Relaxed structures from a DFT study of the Ga vacancy at the threading edge (a-type) dislocation in GaN (P63mc)

They can include metastable forms and reference structures, such as a clean host or a free molecule. Learned potentials proposed many of the starting structures, and made any amorphous part.

The defect in the dipole's cell (Ga339N340, charge -3), relaxed in r2SCAN:
679
Lattice="27.1075 0 -0.0001 1.6682 27.6389 -0.0003 0 0 10.3674" pbc="T T T"
Ga 26.232 0.371 -0.001
Ga 2.537 0.548 0.001
Ga 12.723 0.475 0.001
Ga 5.942 0.69 0.002
Ga 9.318 0.664 0.002
Ga 17.84 2.933 0
Ga 21.155 2.903 -0.001
Ga 24.485 2.967 -0.001
Ga 0.75 3.112 0
Ga 14.498 3.057 0
Ga 4.169 3.306 0.001
Ga 11.096 3.265 0.001
Ga 7.635 3.458 0.003
Ga 19.53 5.629 -0.001
Ga 22.787 5.638 -0.001
Ga 18.026 8.417 0.001
Ga 21.159 8.372 0
Ga 24.297 8.423 0.001
Ga 14.936 8.555 0.003
Ga 27.397 8.566 0.002
Ga 3.305 8.787 0.002
Ga 11.924 8.765 0.003
Ga 16.583 11.298 0
Ga 25.743 11.296 -0.001
Ga 13.596 11.521 -0.001
Ga 3.022 14.517 -0.001
Ga 12.199 14.513 0.001
Ga 6.073 14.655 0.002
Ga 9.155 14.653 0.003
Ga 4.502 17.381 0.002
Ga 7.613 17.431 0.004
Ga 10.72 17.384 0.004
Ga 12.369 20.103 0.002
Ga 6.021 20.168 0.001
Ga 9.203 20.174 0.003
Ga 17.609 22.536 0.005
Ga 24.683 22.503 0.022
Ga 7.615 22.903 -0.001
Ga 10.903 22.874 -0.001
Ga 16.026 25.331 0
Ga 26.26 25.266 0
Ga 12.633 25.525 0
Ga 5.942 25.582 -0.001
Ga 9.285 25.613 0.001
N 21.159 8.37 1.949
N 24.299 8.423 1.95
N 27.404 8.575 1.95
N 3.318 8.805 1.942
N 11.913 8.784 1.945
N 6.134 9.203 1.896
N 9.096 9.183 1.899
N 19.625 11.161 1.937
N 22.694 11.159 1.937
N 16.591 11.312 1.942
N 25.736 11.306 1.94
N 1.623 11.544 1.942
N 13.6 11.537 1.944
N 4.56 11.838 1.929
N 10.668 11.825 1.931
N 7.618 11.949 1.927
N 21.157 13.897 1.917
N 18.162 14.045 1.926
N 24.164 14.024 1.924
N 15.186 14.297 1.937
N 27.138 14.293 1.937
N 3.015 14.532 1.938
N 12.207 14.53 1.94
N 6.07 14.665 1.939
N 9.16 14.664 1.94
N 22.606 16.717 1.869
N 19.722 16.767 1.873
N 16.778 17.05 1.925
N 25.539 17.037 1.928
N 1.44 17.251 1.937
N 13.777 17.261 1.94
N 4.507 17.387 1.944
N 7.614 17.435 1.946
N 10.718 17.393 1.946
N 23.77 19.735 1.873
N 18.519 19.764 1.867
N 15.461 19.981 1.938
N 26.853 19.956 1.931
N 2.865 20.085 1.943
N 12.353 20.106 1.948
N 6.028 20.164 1.949
N 21.07 22.352 1.921
N 24.788 22.506 1.939
N 28.135 22.698 1.947
N 19.482 0.171 1.964
N 22.838 0.206 1.963
N 16.12 0.263 1.966
N 26.241 0.35 1.963
N 2.541 0.521 1.966
N 12.72 0.452 1.969
N 9.315 0.647 1.973
N 5.943 0.673 1.973
N 17.838 2.917 1.964
N 21.154 2.888 1.962
N 24.486 2.947 1.963
N 14.495 3.037 1.967
N 0.755 3.087 1.965
N 11.095 3.239 1.973
N 4.171 3.276 1.971
N 7.635 3.45 1.986
N 19.527 5.62 1.959
N 22.789 5.626 1.959
N 16.262 5.696 1.963
N 26.072 5.715 1.962
N 2.29 5.881 1.967
N 12.96 5.854 1.968
N 9.559 6.128 1.98
N 5.703 6.156 1.978
N 18.024 8.42 1.95
N 14.93 8.566 1.951
N 9.199 20.172 1.951
N 17.575 22.522 1.965
N 14.192 22.746 1.957
N 4.334 22.831 1.954
N 7.617 22.89 1.958
N 10.893 22.862 1.958
N 19.434 25.121 1.968
N 22.843 25.083 1.964
N 16.013 25.314 1.965
N 26.287 25.261 1.959
N 2.58 25.428 1.958
N 12.624 25.509 1.965
N 5.946 25.563 1.963
N 9.283 25.597 1.965
Ga 25.371 18.903 2.547
Ga 19.491 2.012 2.592
Ga 22.827 2.043 2.591
Ga 16.148 2.103 2.593
Ga 26.199 2.178 2.594
Ga 12.762 2.293 2.597
Ga 2.496 2.356 2.597
Ga 5.927 2.53 2.6
Ga 9.336 2.505 2.601
Ga 21.158 4.726 2.593
Ga 17.879 4.756 2.594
Ga 24.447 4.784 2.594
Ga 0.663 4.919 2.595
Ga 14.578 4.875 2.595
Ga 4.056 5.113 2.6
Ga 11.205 5.078 2.601
Ga 7.644 5.317 2.639
Ga 16.43 7.537 2.597
Ga 19.577 7.461 2.595
Ga 22.743 7.467 2.595
Ga 25.899 7.553 2.596
Ga 1.9 7.705 2.598
Ga 13.334 7.683 2.599
Ga 4.91 7.919 2.599
Ga 10.321 7.897 2.601
Ga 21.159 10.21 2.591
Ga 18.069 10.262 2.593
Ga 24.253 10.265 2.593
Ga 15.029 10.415 2.595
Ga 27.303 10.422 2.594
Ga 12.037 10.634 2.594
Ga 3.19 10.651 2.593
Ga 6.111 10.995 2.595
Ga 9.117 10.981 2.596
Ga 19.624 12.995 2.585
Ga 22.692 12.993 2.585
Ga 16.61 13.162 2.587
Ga 25.719 13.152 2.586
Ga 1.59 13.398 2.589
Ga 13.632 13.392 2.59
Ga 10.655 13.645 2.596
Ga 4.571 13.654 2.595
Ga 7.615 13.753 2.596
Ga 21.152 15.716 2.551
Ga 18.18 15.893 2.564
Ga 24.151 15.863 2.565
Ga 15.226 16.154 2.584
Ga 27.097 16.151 2.583
Ga 2.999 16.366 2.591
Ga 12.221 16.365 2.593
Ga 6.068 16.489 2.595
Ga 9.159 16.488 2.596
Ga 22.552 18.471 2.61
Ga 19.787 18.554 2.589
Ga 16.935 18.906 2.552
Ga 1.325 19.09 2.583
Ga 13.884 19.101 2.588
Ga 4.457 19.219 2.589
Ga 10.766 19.225 2.592
Ga 7.614 19.266 2.592
Ga 19.34 21.416 2.598
Ga 15.837 21.784 2.575
Ga 26.465 21.764 2.56
Ga 2.699 21.91 2.58
Ga 12.519 21.933 2.585
Ga 5.984 21.995 2.587
Ga 9.248 22.004 2.589
Ga 21.135 24.173 2.568
Ga 17.691 24.341 2.58
Ga 24.597 24.278 2.569
Ga 28.013 24.516 2.578
Ga 14.285 24.573 2.586
Ga 4.283 24.661 2.586
Ga 7.618 24.726 2.59
Ga 10.938 24.697 2.59
Ga 22.833 26.927 2.585
Ga 19.456 26.963 2.588
Ga 16.058 27.148 2.591
Ga 26.231 27.077 2.588
Ga 2.533 27.255 2.59
Ga 12.656 27.35 2.593
Ga 5.933 27.404 2.593
Ga 9.293 27.442 2.594
Ga 7.609 8.468 2.727
Ga 22.637 21.209 2.658
N 21.186 19.831 2.962
N 16.434 7.527 4.542
N 19.577 7.456 4.542
N 22.743 7.463 4.542
N 25.896 7.546 4.541
N 1.885 7.69 4.537
N 13.347 7.665 4.539
N 4.875 7.891 4.529
N 10.353 7.868 4.532
N 7.607 8.17 4.519
N 18.058 10.235 4.534
N 21.159 10.188 4.533
N 24.264 10.24 4.534
N 15.01 10.381 4.536
N 27.322 10.39 4.535
N 3.204 10.626 4.534
N 12.022 10.607 4.536
N 6.127 10.95 4.513
N 9.099 10.933 4.515
N 22.706 12.95 4.52
N 19.608 12.951 4.52
N 16.566 13.102 4.524
N 25.761 13.097 4.524
N 1.618 13.365 4.532
N 13.603 13.359 4.534
N 4.591 13.626 4.528
N 10.633 13.615 4.53
N 7.614 13.729 4.527
N 21.154 15.645 4.478
N 18.097 15.779 4.491
N 24.226 15.76 4.492
N 15.189 16.117 4.528
N 27.133 16.112 4.526
N 3.024 16.342 4.533
N 12.197 16.34 4.535
N 6.076 16.472 4.535
N 9.15 16.471 4.536
N 19.566 18.333 4.486
N 22.757 18.298 4.507
N 16.859 18.875 4.499
N 25.452 18.858 4.495
N 1.362 19.072 4.531
N 13.849 19.082 4.537
N 4.472 19.212 4.539
N 10.752 19.217 4.542
N 7.614 19.262 4.542
N 15.804 21.799 4.549
N 26.49 21.77 4.542
N 2.707 21.925 4.545
N 12.507 21.945 4.55
N 5.987 22.008 4.548
N 9.246 22.015 4.55
N 24.6 24.369 4.544
N 28.023 24.558 4.545
N 19.49 2.042 4.556
N 16.144 2.133 4.558
N 22.83 2.074 4.555
N 26.203 2.213 4.555
N 12.755 2.327 4.563
N 2.5 2.392 4.561
N 9.331 2.531 4.572
N 5.93 2.556 4.571
N 21.159 4.742 4.551
N 17.879 4.772 4.553
N 24.447 4.802 4.551
N 0.66 4.94 4.554
N 14.58 4.893 4.556
N 4.053 5.138 4.564
N 11.205 5.103 4.566
N 7.64 5.328 4.598
N 19.194 21.529 4.576
N 23.044 21.498 4.587
N 21.132 24.182 4.558
N 17.673 24.409 4.552
N 14.272 24.609 4.554
N 4.29 24.692 4.551
N 7.62 24.75 4.554
N 10.932 24.722 4.554
N 19.454 26.998 4.558
N 22.829 26.969 4.555
N 26.237 27.122 4.554
N 16.047 27.192 4.558
N 2.541 27.295 4.555
N 5.938 27.436 4.559
N 12.646 27.384 4.561
N 9.291 27.469 4.561
Ga 21.168 19.238 4.942
Ga 24.683 22.506 5.148
Ga 19.481 0.184 5.18
Ga 22.835 0.22 5.18
Ga 16.123 0.277 5.183
Ga 26.232 0.371 5.183
Ga 2.537 0.548 5.184
Ga 12.723 0.475 5.185
Ga 5.942 0.69 5.185
Ga 9.317 0.664 5.186
Ga 17.84 2.932 5.183
Ga 21.154 2.902 5.183
Ga 24.484 2.966 5.183
Ga 0.75 3.111 5.184
Ga 14.498 3.056 5.184
Ga 4.169 3.306 5.184
Ga 11.096 3.265 5.185
Ga 7.635 3.458 5.186
Ga 19.53 5.628 5.183
Ga 22.787 5.636 5.183
Ga 16.269 5.703 5.182
Ga 26.065 5.725 5.181
Ga 2.28 5.891 5.177
Ga 12.97 5.86 5.179
Ga 5.704 6.184 5.175
Ga 9.559 6.15 5.176
Ga 18.026 8.415 5.185
Ga 21.159 8.37 5.184
Ga 24.297 8.42 5.184
Ga 14.935 8.551 5.187
Ga 27.399 8.562 5.185
Ga 3.306 8.786 5.185
Ga 11.924 8.764 5.187
Ga 6.162 9.148 5.166
Ga 9.064 9.127 5.169
Ga 22.698 11.149 5.183
Ga 19.621 11.15 5.183
Ga 16.578 11.288 5.184
Ga 25.749 11.286 5.183
Ga 1.628 11.528 5.181
Ga 13.594 11.519 5.183
Ga 4.575 11.814 5.181
Ga 10.651 11.799 5.182
Ga 7.617 11.928 5.182
Ga 21.157 13.876 5.172
Ga 18.13 14 5.178
Ga 24.194 13.984 5.179
Ga 15.177 14.279 5.176
Ga 27.148 14.277 5.175
Ga 3.025 14.516 5.183
Ga 12.196 14.512 5.184
Ga 6.074 14.655 5.186
Ga 9.154 14.653 5.186
Ga 19.666 16.618 5.189
Ga 22.655 16.586 5.199
Ga 16.786 17.032 5.159
Ga 25.532 17.02 5.157
Ga 1.438 17.238 5.18
Ga 13.777 17.245 5.183
Ga 4.506 17.381 5.186
Ga 7.613 17.431 5.187
Ga 10.717 17.384 5.187
Ga 18.49 19.715 5.197
Ga 23.824 19.691 5.207
Ga 26.843 19.944 5.176
Ga 15.469 19.964 5.182
Ga 2.856 20.087 5.181
Ga 12.358 20.103 5.186
Ga 6.024 20.168 5.185
Ga 9.201 20.174 5.186
Ga 17.585 22.547 5.176
Ga 28.094 22.714 5.173
Ga 4.319 22.847 5.18
Ga 14.207 22.759 5.18
Ga 7.615 22.904 5.183
Ga 10.9 22.875 5.183
Ga 19.443 25.116 5.177
Ga 22.838 25.088 5.172
Ga 16.023 25.333 5.181
Ga 26.262 25.266 5.174
Ga 2.565 25.449 5.18
Ga 12.631 25.526 5.183
Ga 5.942 25.583 5.183
Ga 9.284 25.613 5.184
Ga 21.126 22.282 5.25
N 21.167 19.497 6.808
N 19.48 0.173 7.147
N 22.838 0.205 7.146
N 16.119 0.263 7.15
N 26.238 0.345 7.146
N 2.54 0.519 7.149
N 17.838 2.917 7.147
N 21.154 2.888 7.146
N 24.487 2.946 7.146
N 0.754 3.085 7.149
N 19.527 5.619 7.143
N 22.789 5.625 7.143
N 16.261 5.695 7.146
N 26.072 5.713 7.145
N 18.023 8.418 7.134
N 21.159 8.369 7.133
N 24.3 8.421 7.133
N 14.928 8.563 7.135
N 27.405 8.573 7.133
N 3.318 8.804 7.126
N 11.913 8.783 7.129
N 6.135 9.203 7.08
N 9.095 9.183 7.083
N 19.624 11.157 7.121
N 22.695 11.155 7.121
N 16.586 11.304 7.126
N 25.74 11.3 7.125
N 1.624 11.542 7.126
N 13.598 11.535 7.127
N 4.56 11.837 7.113
N 10.667 11.825 7.115
N 7.618 11.949 7.111
N 21.158 13.888 7.098
N 18.147 14.029 7.111
N 24.175 14.014 7.112
N 15.182 14.293 7.121
N 27.143 14.287 7.119
N 3.017 14.531 7.122
N 12.205 14.529 7.124
N 6.071 14.665 7.123
N 9.159 14.664 7.124
N 19.693 16.689 7.079
N 22.628 16.665 7.086
N 16.771 17.047 7.105
N 25.547 17.029 7.103
N 1.445 17.249 7.122
N 13.771 17.26 7.124
N 4.508 17.387 7.128
N 7.614 17.435 7.13
N 10.716 17.393 7.13
N 18.428 19.799 7.102
N 23.888 19.773 7.11
N 26.866 19.942 7.116
N 15.446 19.972 7.123
N 2.87 20.086 7.127
N 12.346 20.107 7.132
N 6.028 20.165 7.133
N 9.197 20.172 7.135
N 24.718 22.509 7.122
N 17.558 22.551 7.14
N 14.19 22.747 7.141
N 28.115 22.696 7.131
N 4.328 22.831 7.138
N 7.615 22.891 7.142
N 10.892 22.863 7.142
N 19.432 25.121 7.148
N 22.842 25.091 7.143
N 26.278 25.249 7.139
N 16.009 25.32 7.147
N 2.575 25.425 7.142
N 12.624 25.509 7.148
N 5.945 25.563 7.146
N 9.282 25.597 7.149
N 12.719 0.454 7.152
N 9.315 0.647 7.157
N 5.943 0.672 7.156
N 14.495 3.037 7.151
N 11.094 3.239 7.157
N 4.171 3.275 7.155
N 7.635 3.45 7.169
N 2.289 5.88 7.151
N 12.96 5.853 7.152
N 9.559 6.127 7.164
N 5.703 6.156 7.162
N 21.118 22.335 7.193
Ga 22.516 18.53 7.697
Ga 19.805 18.558 7.698
Ga 23.041 21.445 7.744
Ga 19.236 21.482 7.742
Ga 26.463 21.742 7.748
Ga 19.49 2.014 7.776
Ga 22.828 2.043 7.776
Ga 16.147 2.104 7.777
Ga 26.198 2.176 7.778
Ga 12.761 2.294 7.781
Ga 2.495 2.355 7.781
Ga 5.927 2.53 7.784
Ga 9.336 2.505 7.785
Ga 21.158 4.726 7.777
Ga 17.879 4.756 7.778
Ga 24.447 4.783 7.777
Ga 0.663 4.918 7.779
Ga 14.578 4.875 7.779
Ga 4.056 5.112 7.783
Ga 11.204 5.078 7.785
Ga 7.644 5.317 7.823
Ga 16.43 7.536 7.781
Ga 19.577 7.46 7.779
Ga 22.743 7.466 7.779
Ga 25.9 7.552 7.78
Ga 1.9 7.704 7.782
Ga 13.333 7.681 7.783
Ga 4.91 7.919 7.783
Ga 10.321 7.897 7.785
Ga 21.159 10.209 7.776
Ga 18.068 10.26 7.778
Ga 24.254 10.263 7.778
Ga 15.025 10.411 7.78
Ga 27.306 10.419 7.779
Ga 3.191 10.65 7.777
Ga 12.036 10.633 7.778
Ga 6.111 10.995 7.778
Ga 9.116 10.98 7.78
Ga 19.623 12.994 7.769
Ga 22.694 12.992 7.769
Ga 25.724 13.146 7.775
Ga 16.602 13.151 7.775
Ga 1.593 13.395 7.773
Ga 13.628 13.391 7.774
Ga 10.653 13.644 7.78
Ga 4.572 13.653 7.779
Ga 7.615 13.753 7.78
Ga 21.154 15.709 7.769
Ga 18.16 15.875 7.78
Ga 24.164 15.857 7.782
Ga 27.102 16.144 7.766
Ga 15.221 16.152 7.767
Ga 3.002 16.364 7.776
Ga 12.218 16.364 7.778
Ga 6.068 16.488 7.779
Ga 9.158 16.488 7.78
Ga 16.912 18.892 7.797
Ga 25.404 18.869 7.801
Ga 1.337 19.087 7.773
Ga 13.873 19.099 7.777
Ga 4.46 19.219 7.775
Ga 10.761 19.225 7.777
Ga 7.613 19.266 7.777
Ga 15.828 21.775 7.761
Ga 2.693 21.909 7.765
Ga 12.517 21.932 7.77
Ga 5.981 21.995 7.771
Ga 9.247 22.004 7.773
Ga 21.134 24.186 7.771
Ga 24.595 24.314 7.765
Ga 17.683 24.363 7.773
Ga 28.011 24.514 7.767
Ga 14.283 24.574 7.772
Ga 4.282 24.661 7.771
Ga 7.617 24.726 7.774
Ga 10.937 24.697 7.774
Ga 22.83 26.934 7.77
Ga 19.456 26.965 7.772
Ga 26.23 27.074 7.772
Ga 16.056 27.152 7.776
Ga 2.532 27.253 7.775
Ga 5.932 27.403 7.777
Ga 9.292 27.442 7.778
Ga 12.655 27.35 7.777
Ga 7.609 8.467 7.911
N 19.742 18.442 9.547
N 22.56 18.42 9.547
N 19.49 2.045 9.74
N 16.143 2.135 9.742
N 22.831 2.076 9.739
N 26.203 2.213 9.739
N 12.755 2.327 9.747
N 2.5 2.392 9.744
N 21.159 4.743 9.735
N 17.879 4.773 9.737
N 24.447 4.803 9.735
N 0.66 4.941 9.738
N 14.58 4.894 9.74
N 4.053 5.139 9.748
N 11.206 5.103 9.75
N 16.434 7.529 9.726
N 19.578 7.458 9.726
N 22.743 7.465 9.726
N 25.895 7.548 9.724
N 1.883 7.692 9.721
N 13.348 7.667 9.723
N 4.874 7.892 9.712
N 10.353 7.869 9.715
N 7.607 8.171 9.703
N 18.06 10.238 9.719
N 21.159 10.19 9.717
N 24.262 10.243 9.718
N 15.014 10.386 9.721
N 27.317 10.395 9.72
N 3.202 10.627 9.718
N 12.024 10.609 9.72
N 9.1 10.934 9.699
N 6.126 10.951 9.697
N 19.614 12.957 9.704
N 22.702 12.956 9.704
N 16.58 13.116 9.713
N 25.746 13.112 9.712
N 1.613 13.368 9.717
N 13.608 13.362 9.719
N 4.589 13.628 9.713
N 10.636 13.617 9.714
N 7.614 13.73 9.711
N 21.153 15.652 9.682
N 18.135 15.815 9.704
N 24.188 15.799 9.704
N 15.204 16.123 9.711
N 27.118 16.118 9.71
N 3.017 16.344 9.718
N 12.203 16.342 9.72
N 6.074 16.473 9.72
N 9.152 16.472 9.72
N 16.911 18.886 9.725
N 25.391 18.868 9.728
N 1.344 19.076 9.72
N 13.866 19.087 9.724
N 4.466 19.213 9.724
N 10.757 19.218 9.727
N 7.614 19.262 9.727
N 19.233 21.569 9.715
N 23.032 21.552 9.719
N 15.817 21.804 9.731
N 26.484 21.772 9.712
N 2.704 21.925 9.727
N 12.512 21.945 9.734
N 5.986 22.008 9.732
N 9.247 22.015 9.733
N 21.134 24.219 9.741
N 17.676 24.409 9.742
N 24.6 24.372 9.729
N 14.274 24.609 9.738
N 28.022 24.558 9.73
N 4.29 24.691 9.735
N 7.62 24.749 9.738
N 10.933 24.722 9.738
N 19.452 27.004 9.742
N 22.831 26.975 9.74
N 26.238 27.122 9.736
N 16.047 27.192 9.743
N 2.541 27.295 9.738
N 5.938 27.435 9.743
N 12.647 27.383 9.745
N 9.291 27.469 9.745
N 9.331 2.531 9.756
N 5.93 2.556 9.755
N 7.64 5.328 9.782
Ga 19.726 16.778 10.295
Ga 22.598 16.756 10.292
Ga 16.807 17.047 10.345
Ga 25.511 17.035 10.349
Ga 18.693 19.714 10.307
Ga 23.597 19.698 10.319
Ga 21.131 22.284 10.324
Ga 19.482 0.186 10.365
Ga 22.837 0.222 10.364
Ga 16.123 0.279 10.366
Ga 16.269 5.704 10.366
Ga 26.065 5.727 10.365
Ga 2.279 5.893 10.361
Ga 12.97 5.862 10.363
Ga 5.703 6.185 10.359
Ga 9.559 6.15 10.36
Ga 6.162 9.149 10.35
Ga 9.064 9.127 10.353
Ga 19.623 11.158 10.365
Ga 22.697 11.157 10.365
Ga 1.626 11.53 10.366
Ga 4.574 11.814 10.365
Ga 10.652 11.8 10.366
Ga 7.617 11.929 10.366
Ga 21.158 13.897 10.355
Ga 18.151 14.029 10.358
Ga 24.172 14.016 10.358
Ga 15.185 14.286 10.359
Ga 27.14 14.284 10.359
Ga 1.427 17.241 10.363
Ga 13.788 17.248 10.365
Ga 26.802 19.946 10.359
Ga 15.505 19.966 10.364
Ga 2.845 20.086 10.365
Ga 28.088 22.71 10.357
Ga 4.317 22.846 10.363
Ga 14.216 22.756 10.363
Ga 19.445 25.122 10.364
Ga 22.84 25.093 10.36
Ga 2.565 25.449 10.364
